First-principles data

At the HSE06 on r2SCAN+rVV10 geometries level, an α-PbO2-type (TiO2)_16 cell with Ga occupying 1 and V occupying 1 of the Ti positions (relaxed to zero stress, lowest-energy configuration sampled) (remark: the same calculation in r2SCAN+rVV10 missed its lab check; these methods wrongly put other TiO2 phases below rutile; the α-PbO2-type cell's phonons weren't tested) shows a ΔE_tot w.r.t. the rutile-type phase of -9.1 meV per formula unit.